First-principles data

[DD-r2SCAN] gallium nitride (GaN), Pt substitutional on Ga, total spin moment of 2 μB in the +1 charge state and 3 μB in the 0 charge state: mass-weighted displacement ΔQ between the charge states (+1/0) = 1.83 amu^½ Å, largest displacement of an atom between the charge states (+1/0) = 0.17 Å
[DD-r2SCAN] monoclinic HfO2 (space group P21/c), interstitial C, net spin 1 μB at charge -1 and 0 μB at charge -2, in a metastable form at charge -1 (remark: one charge is never the lowest (negative U)): mass-weighted displacement ΔQ between the charge states (-1/-2) = 2.90 amu^½ Å, largest displacement of an atom between the charge states (-1/-2) = 0.28 Å